| compound | symmetry | method | direct-exciton EB with ionic screening included [eV] | radius of the direct exciton with lattice screening [Å] |
|---|---|---|---|---|
| K₃SbSe₄ | #217 | Pollmann-Büttner model on r2SCAN+rVV10, with the ions' screening | 0.2038 | 5.9 |
| yellow TlI | - | Pollmann-Büttner model on r2SCAN+rVV10, with the ions' screening | 0.0195 | 23.0 |
| β-CrHgO₄ | - | Pollmann-Büttner model on r2SCAN+rVV10, with the ions' screening | 0.3078 | 3.2 |
| AlGaLi₂O₄ | #4 | Pollmann-Büttner model on r2SCAN+rVV10, with the ions' screening | 0.2931 | 4.7 |